Computed values

With r2SCAN with HSE06 band edges, we obtain for Ti3SiC2 on InAs(001) (remark: this method failed a lab check: a barrier's change between two contacts on one III–V crystal; this method failed a lab check: a barrier's change between two nitrides or other such compounds on Si or Ge) an electron barrier of -0.520 eV and a hole barrier of 0.770 eV. With r2SCAN+rVV10, we obtain for a tetragonal Gd2BiO2(001)/tetragonal CuInS2(110) junction a shortest distance across of 2.70 Å and an interface dipole of -0.237 eV.